Computed values

According to DFT (r2SCAN), monoclinic (P21/c) Hf0.5Zr0.5O2 where Al and Ti occupy 12.5% and 6.25% of the cation sites and compensating vacancies occupy 3.12% of the O sites (stress-free, one quasi-random Hf13Zr13Al4Ti2O62 cell) (remark: not checked against measurements; a more distorted form of the stress-free polar phase is lower) has a total energy difference with respect to the polar Pca2_1 polymorph of -64.0 meV per formula unit. At the hybrid DFT (HSE06) level, a carbon-on-oxygen substitution next to a fluorine-on-oxygen substitution in monoclinic HfO2 in P2_1/c (charge 0, spin 1/2, on the O site with 4 Hf at a mean 2.20 Å and the O site with 3 Hf at a mean 2.08 Å, about C1 symmetry, nucleus: Hf with 6 O at 2.06 to 2.25 Å and 1 C at 2.24 Å, 2.24 Å from the atom with the most spin) (remark: this charge is never the stable one; the isotropic part lacks core polarization) shows an isotropic hyperfine coupling constant of ¹⁷⁷Hf of 60.9 MHz and a ¹⁷⁷Hf dipolar HFC A_dip (A∥ = A_iso + 2A_dip) of 7.49 MHz. According to harmonic transition-state theory on RPBE//rev-vdW-DF2, PO* + * → O* + P* on Mo(110), with * a surface site has a log10 of the forward rate constant in s⁻¹ at 200 °C of 11.8, a log10 of the forward rate constant in s⁻¹ at 300 °C of 12.0, a log10 of the forward rate constant in s⁻¹ at 400 °C of 12.2 and a log10 of the reverse reaction rate per site in s⁻¹ at unit coverages and 300 °C of -3.5. According to r²SCAN on HSE06 geometries, cobalt at an interstitial site in wurtzite GaN in P6_3mc (charge +2, spin 3/2, about C3v symmetry, nucleus: Ga with 4 N at 1.93 to 2.00 Å, 4.03 Å from the atom with the most spin, mean of 3 alike) has a ⁶⁹Ga quadrupole coupling constant of 19.8 MHz and a Voronoi spin population of the atom of 0.016 electrons. At the binary-encounter-Bethe (BEB) theory on Hartree-Fock orbitals with an ωB97M-V threshold level, gaseous FeI(CO)4 (name: tetracarbonyliodoiron) (remark: not checked against measurements; Hartree-Fock's electronic state may differ from DFT's) shows a Maxwellian EII rate coefficient at kT_e = 2 eV of 6.5e-16 m³/s, a Maxwellian EII rate coefficient at kT_e = 3 eV of 4.3e-15 m³/s, a Maxwellian EII rate coefficient at kT_e = 5 eV of 2.4e-14 m³/s and a Maxwellian EII rate coefficient at kT_e = 10 eV of 1.1e-13 m³/s. According to DFT (r2SCAN), an O atom (bonded to 3 In and 1 Ga; to 2 In and 1 Ga without the defect; 2.71 Å from the defect) at interstitial H (charge -1; as H on metal; nearest metals In at 1.9 Å, In at 2.0 Å, Ga at 2.8 Å, Ga at 3.0 Å and In at 3.3 Å) in In-Ga-Zn oxide (amorphous, 2:2:1 metal atomic ratio) (remark: such values missed their lab check; a learned potential made the glass; usually not the lowest form at this charge) has a ¹⁷O quadrupolar coupling constant C_Q of -2.27 MHz and an EFG asymmetry parameter η of 0.88. According to DFT (r2SCAN), an added Mg atom in a-SiO2 (charge +2, Fermi level at mid-gap, mean over cells' lowest sites) (remark: not checked against measurements; a learned potential made the glass) has a solution energy referenced to bulk Mg of -0.04 eV and a solution energy referenced to the isolated Mg atom of -1.75 eV. According to B2GP-PLYP-D3(BJ)//ωB97X-D3(BJ), the gas-phase electron-impact dissociative ionization ReCl4 + e⁻ → Cl⁺ + ReCl3 + 2e⁻ (remark: not checked against measurements) has a thermochemical threshold E_th(0 K) of 16.22 eV. According to PBE0-D3(BJ) on r²SCAN+rVV10 geometries, the reaction Si-CH3 + H2O → Si-OH + CH4 of one molecule with one Si-CH3 bond in organosilicate glass (SiCOH) with one methyl group to three Si (modelled as Si30C10O55H30) (at one 1.83 Å bond picked as typical, with the attacked Si bonded to 3 O and 1 C, and the leaving C to 3 H and 1 Si at angles of 110°, 111° and 111° to the bond) (remark: the glass is a bond-switching model) has a theoretical electronic gap of the cell at k = 0 before the gas molecule enters of 8.00 eV, a theoretical E_g (supercell, Γ, pre-reaction complex) of 7.83 eV, a theoretical band gap E_g at Γ for the transition structure of 7.29 eV and a theoretical product-state energy gap of the cell at the Gamma point of 8.02 eV. At the PBE0-D3(BJ)//ωB97X-D3(BJ) level, the product complex of the gas-phase reaction HfCpCl3 + Si(CH3)(OSiH3)3 → Hf(CH3)Cl3 + Si(OSiH3)3(cyclo[CHCHCHCHCH]) (singlet; second reactant: a molecular model of a methyl; surface modeled: a low-k organosilicate) (remark: not checked against measurements) shows an enthalpy minus the summed enthalpies of the isolated reactants, all at 298 K of 134.8 kJ/mol. According to LAK, NbNiB in Cmcm (r2SCAN structure, axes c < a < b) has a v_F (Fermi-surface average) of 3.78 ×10⁵ m/s. At the DFT (r2SCAN) level, an O atom (bonded to 4 Zn; 2.49 Å from the defect) at an O vacancy holding two H (charge +2; as one H on metal and a hydroxyl; the missing O was bonded to 1 In and 3 Zn; nearest metals Zn at 2.0 Å, Zn at 2.0 Å, In at 2.1 Å, Zn at 2.4 Å and Zn at 3.6 Å) in amorphous In-Ga-Zn oxide (In:Ga:Zn = 1:1:2) (remark: such values missed their lab check; a learned potential made the glass) shows a ¹⁷O quadrupolar coupling constant C_Q of 1.71 MHz and an EFG asymmetry parameter η of 0.71. At the r²SCAN ΔSCF on r²SCAN+rVV10 geometries level, an O atom (in C9H17HfN2O3; bonded to 2 O) of the adsorbed product of the step O-Hf(C5H5)(NMe2)2* + O3 → O-Hf(C5H5)(NMe2)(NMeCH2-OOOH)* (earlier: HfCp(NMe2)3 binds at O-H and loses NMe2 as HNMe2) on low-cristobalite SiO2 (101) facet terminated by single silanols at 4.9/nm² (coverage 0.61 per nm²) (remark: its lab check passed, but had no case like this; the product may have lower forms) shows an O 1s initial-state shift vs. the substrate line of 3.18 eV. According to RPBE ΔSCF on r²SCAN+rVV10 geometries, a Si atom (in C2H6Si; bonded to 2 C, and to 2 Ru of the surface) of reacted SiMe3Cl (split into C2H6Si (on Ru), CH3 (on Ru) and Cl (on Al and Ru)) on bare RuAl(110) (coverage 1.00 per nm²) (remark: its lab check passed, but had no case like this; other products may be lower) has a BE(Si 2p3/2) relative to the Fermi edge with single-line experimental calibration of 99.17 eV. According to optB88-vdW//rev-vdW-DF2, the reaction HCOOH* → COOH* + H* on Rh(111) precovered with 6.0 Cl per nm² (1.01 nm² cell) (remark: not checked against measurements) has a ΔE_rxn (species adsorbed separately) of -0.20 eV. According to scalar-relativistic r²SCAN, an isolated pair of neutral N and Te atoms (lowest electronic state found, head-on collision, by centre-of-mass energy) (remark: not checked against measurements) has a r_min at 1000 eV of 0.4554 angstrom and a r_min at 3000 eV of 0.2906 angstrom. According to HISS, an N dangling bond (backed by three Ga) near the interface of Si3N4 on the polar faces of GaN (0.8 Å into the GaN from interface 2, the N face, (000-1), of GaN against Si3N4, total charge +1, reaction: N-H + H on an anion → bare N + H2) (remark: one path at one site in one model; a doubtful saddle; no saddle lies above both ends; a lower spin state wasn't relaxed; not checked against measurements) has a transition-state energy relative to an isolated neutral dangling bond, gas-phase H2 and a hole at the valence-band maximum of GaN of -0.57 eV. According to r²SCAN-D4/SMD//B3LYP-D4 with no outer waters, the reaction [Mn(NH2OH)(H2O)5]²⁺ + NH2OH ⇌ [Mn(NH2OH)2(H2O)4]²⁺ + H2O in aqueous solution (ligand, in any protonation state: hydroxylamine) (remark: the same calculation in ωB97M-V/SMD missed its lab check; the method's mean absolute error on like measurements is 8.8 log units) has a decadic logarithm of the complexation constant at 25 °C of 2.1. According to r²SCAN on HSE06 geometries, a phosphorus-on-silicon substitution next to oxygen at an interstitial site in beta-Si3N4 (charge 0, spin 1/2, about Cs symmetry, nucleus: P with 1 O at 1.49 Å and 3 N at 1.66 to 1.69 Å, part of the defect, 3.0 Å from the atom with the most spin) (remark: the isotropic part lacks core polarization) has an A_iso(³¹P) of -1.09 MHz and an axial hyperfine parameter b of phosphorus-31 (with A∥ = a + 2b) of 0.85 MHz. According to transition-state theory on optB88-vdW//r²SCAN+rVV10, the reaction aniline → NHPh* + H* (by N-H scission) on Cu2O(100) with 5.6 bridging OH per nm² (a model of copper's native oxide) (1.43 nm² cell, gas at 10 Pa) (remark: r2SCAN+rVV10 missed its lab check on sticking probabilities; with estimated vibrations) has a log10[k(250 °C)/s⁻¹] for the adsorbed precursor state reacting of 5.9. At the DFT (r2SCAN) level, Ag migration by the vacancy mechanism in Ta2N in P-31m (on Ta's site, paired with a vacancy of Ta) shows a Q_Bader(Ag), lowest-energy state of -0.18 e, a m_Ag, lowest-energy state of 0.0 μ_B, a relaxation volume Ω_rel of the lowest-energy state of -2.3 Å^3, a shortest Ag-N distance in the lowest-energy state of 2.34 angstrom and a shortest Ag-Ta distance in the lowest-energy state of 2.78 angstrom. At the RPBE//rev-vdW-DF2 level, CCO_ads on iridium (211) (remark: the same calculation in rev-vdW-DF2 missed its lab check) shows an E_f [CH4(g)/H2O(g)/H2(g) reference] of 3.44 eV. According to hybrid DFT (HSE06), a regular Si-O bond near the interface of HfO2/SiO2 on Si(001) (1.7 Å into the amorphous SiO2 from interface 1, the upper (001) face of Si against SiO2, total charge 0, reaction: among the atoms of Si-O + H2O, a step that breaks Hf-O and O-H and forms O-H and Si-O) (remark: one path at one site in one model; an end point may not be fully relaxed; not checked against measurements) has a reaction energy ΔE_r (E_FS − E_IS) of 2.41 eV. According to DFT (r2SCAN), an O atom (bonded to 3 In and 1 Zn at 2.00 to 2.28 Å) in amorphous InZnO_x (In/Zn = 2/1) (defect-free, quenched sample 1) (remark: such values missed their lab check; a learned potential made the glass) has a ¹⁷O quadrupolar coupling constant C_Q of 1.53 MHz and an EFG asymmetry parameter η of 0.82.